First-principles data

GW (G0W0 from r2SCAN) gives barium indium niobate (Fm-3m) a theoretical energy gap of 5.47 eV. HSE06 predicts that AcSCl (Pca2_1) has a theoretical energy gap of 4.29 eV.